DFT results

Calculations on the reaction Ru(tmm)(CO)3 → C7H5O3Ru* + H* (by C-H scission; Ru(tmm)(CO)3 = tricarbonyl(trimethylenemethane)ruthenium) at a full inhibitor layer of methanesulfonic acid (bound by MeSO3H → CH3SO3* + ½ H2; 5.7 per nm²) on bare (0001) face of ruthenium (1.57 nm² cell) with r2SCAN+rVV10 (remark: an inhibitor lifts off the surface, over an unknown barrier; includes a rearrangement of the surface; the inhibitors move aside, over an unknown barrier) yield a reacting C-H distance at the transition state of 1.54 Å, a reacting H-Ru distance at the transition state of 1.96 Å and a reacting C-Ru distance at the transition state of 2.08 Å.